Computed values

Crystal, System, Theory, Remark, Result
α-quartz SiO₂(0001) (9.7 geminal silanols per nm²) with 6.3 OH per nm² replaced by F, "one impact of a neutral 50 eV Ar atom, 0 K slab, normal-incidence trajectory whose line lies 0.42 Å from F at the top and 1.70 Å from H 0.1 Å under the top, taken at the projectile's force maximum", r2SCAN molecular dynamics, "one trajectory, not a mean", instantaneous force on the projectile 48.8 eV/Å; projectile–nearest F distance 1.37 Å; projectile depth d below the host's uppermost atom (d < 0 above it) -0.96 Å
fluorinated m-HfO₂(1̄11) slab with F coverage of 18.3 nm⁻², "one impact of a neutral 5 eV F atom, incident along the surface normal, aim point 0.1 Å from the topmost Hf, trajectory 0.54 Å from F (1.8 Å above the top) and 0.10 Å from a top Hf, T = 0 K, at peak force on the projectile", r2SCAN molecular dynamics, "one trajectory, not a mean", instantaneous force on the projectile 12.1 eV/Å; projectile–nearest F distance 1.45 Å; projectile depth d below the host's uppermost atom (d < 0 above it) -3.03 Å
GaN(0001) with 0.75 ML Cl (three per four top-layer Ga atoms), "one impact of a neutral 25 eV Ar atom, normal incidence, aimed 0.1 Å from the highest atom (Cl), path passing 0.13 Å from Cl 2.1 Å above the top and 0.40 Å from Ga at the top, slab at 0 K, at peak force on the projectile", r2SCAN molecular dynamics, "one trajectory, not a mean", instantaneous force on the projectile 35.1 eV/Å; projectile–nearest Cl distance 1.60 Å; projectile depth d below the host's uppermost atom (d < 0 above it) -3.47 Å
reconstructed amorphous Al₂O₃ with F, "one impact of a neutral 5 eV H atom, incident along the surface normal, aim point 0.1 Å from the topmost Al, trajectory 0.84 Å from F (1.3 Å above the top) and 0.10 Å from a top Al, T = 0 K, at peak force on the projectile", r2SCAN molecular dynamics, "one trajectory, not a mean; a learned potential made the glass", instantaneous force on the projectile 8.7 eV/Å; projectile–nearest Al distance 1.32 Å; projectile depth d below the host's uppermost atom (d < 0 above it) -1.19 Å; projectile KE 2.31 eV
free sheet of graphene, "one impact of a neutral 25 eV Ne atom, incident along the normal, aimed at a point 0.1 Å from the highest C atom, on a line that passes 0.10 Å from C at the top and 1.36 Å from C at the top, slab at 0 K, at the moment of the greatest force on the projectile", r2SCAN molecular dynamics, "one trajectory, not a mean", instantaneous force on the projectile 37.0 eV/Å; projectile–nearest C distance 1.18 Å; projectile depth d below the host's uppermost atom (d < 0 above it) -0.91 Å; projectile KE 4.39 eV
rearranged configuration of F- and NH-bearing amorphous Si₃N₄, "one impact of a neutral 50 eV Ar atom, impact along the surface normal, aimed at 0.1 Å from the centre of the broadest gap between the top-lying atoms, b = 0.24 Å relative to H 1.7 Å below the top and b = 0.37 Å relative to N 2.5 Å below the top, slab at 0 K, at the peak of the force on the projectile", r2SCAN molecular dynamics, "one trajectory, not a mean; a learned potential made the glass", instantaneous force on the projectile 30.4 eV/Å; projectile–nearest N distance 1.62 Å; projectile KE 30.00 eV
"Cu(111) surface, bare before 9.1 Cl per nm² were added", "one impact of a neutral 15 eV Ar atom, incident along the normal, aimed at a point 0.1 Å from the highest atom, which is Cl, on a line that passes 0.11 Å from Cl 1.6 Å above the top and 1.10 Å from Cu 0.4 Å below the top, slab at 0 K, at the moment of the greatest force on the projectile", r2SCAN molecular dynamics, "one trajectory, not a mean", instantaneous force on the projectile 19.8 eV/Å; projectile–nearest Cl distance 1.76 Å; projectile depth d below the host's uppermost atom (d < 0 above it) -3.09 Å; projectile KE 4.10 eV
bare Ru(0001) slab, "one impact of a neutral 15 eV Ar atom, 0 K slab, normal-incidence trajectory whose line lies 0.77 Å from one Ru at the top and 1.30 Å from another Ru 2.0 Å under the top, taken at the projectile's force maximum", r2SCAN molecular dynamics, "one trajectory, not a mean", instantaneous force on the projectile 35.4 eV/Å; projectile–nearest Ru distance 1.66 Å; projectile depth d below the host's uppermost atom (d < 0 above it) -1.37 Å; projectile KE 3.50 eV